At the HSE06 on r2SCAN+rVV10 geometries level, w-ZnO with a 180° domain wall on (21-30) (IDB* structure, kink-kink separation 2.5 cells, kink-mediated wall motion using the existing kinks, ε_biax = +1% (⊥ polar axis)) (remark: not checked against measurements) shows a DW energy of 154.1 mJ/m² and a Peierls energy barrier for one-step translation of the whole domain wall of 76.2 mJ/m².